DFT results

KInBrI (R3m), at 1.5 GPa
functional: PET-OMAD-S (machine-learned potential)
V/N: 35.2 A^3/atom

ZnTe2O5 (Pbcn)
functional: DFT (r2SCAN)
lowest Γ-point phonon frequency excluding acoustic modes (imaginary reported as negative): 38.23 cm⁻¹

Ga7P6As (Imm2)
functional: GFN1-xTB (tight binding)
remark: without LO-TO splitting
top zone-centre optical mode: 341 cm⁻¹

Ba2Ta2O7 (Fd-3m), at the lattice parameters of Sr2Ta2O7
functional: DFT-PBE
directional harmonic mean hole mass ⟨1/m_h*⟩⁻¹: 1.044 m₀

T2-Mo5B2Si, at 2.5 GPa
functional: DFT (LDA)
D(E) averaged from about 0.4 eV below to about 0.4 eV above E_F: 0.628 states/eV per atom

Cu2ScGaO4 (Imm2)
functional: DFT-PBEsol
E_f: -1.87 eV/atom

WMoO6 (Fm-3m), +0.5% [111] uniaxial strain
functional: DFT-PBE
theoretical smallest direct gap: 0.219 eV

AlIn2GaO6 (R3)
functional: DFT-PBE
calculated density: 6.254 g/cm^3
mean nearest-neighbor separation: 1.995 Å
length of lattice vector a: 5.282 Å
c-axis length: 13.92 Å
Al-site bond length averaged over the 6 nearest neighbours: 1.968 Å

ZrTiH4 (C2/m)
functional: MACE-MPA-0 (machine-learned potential)
remark: doubtful
lowest Γ-point phonon frequency excluding acoustic modes (imaginary reported as negative): 122.8 cm⁻¹

Al2InGaO6 (P-6m2)
functional: DFT-PBE
remark: doubtful: it includes the strain energy of another functional's geometry
E_f: -1.99 eV/atom

Cs2TlBiBr6 (Fm-3m)
functional: DFT-PBE
E_f: -1.32 eV/atom

Ba2SnTiO6 (Amm2)
functional: DFT-PBE
theoretical VBM–CBM gap: 2.28 eV

Zr2TiSiO8 (I-4)
functional: DFT-PBE
E_f: -3.12 eV/atom

NbReS2Se2 (R3m)
functional: LAK
D(E) averaged from about 0.2 eV below to about 0.2 eV above E_F: 0.623 states/eV per atom

cubic strontium fluoride, biaxial ε_∥ = -0.75%, (001) plane
functional: DFT (LDA)
E(ε) − E(0): 0.802 meV atom⁻¹
direction-averaged in-plane stress σ_ip (positive for tension): -1.142 GPa

NaSbCl2I2 (P3m1), at 3 GPa
functional: DFT (r2SCAN)
theoretical smallest direct gap: 1.726 eV